When Ge3N4 (P63/m) (β-Si3N4-type structure, in tension along [10-10], other stresses relaxed) is calculated with HSE06 on r2SCAN geometries (remark: on a coarse k-mesh that may miss the band edges), the band gap (at r2SCAN's highest stress) is 0.71 eV. We ran RPBE//rev-vdW-DF2 on the reaction HCOOH* → COOH* + H* on Ir(111) precovered with 1.9 hfac per nm² (1.61 nm² cell, hfac: hexafluoroacetylacetonate) (remark: not checked against measurements) and found that its reaction energy (each species adsorbed separately) is 0.04 eV.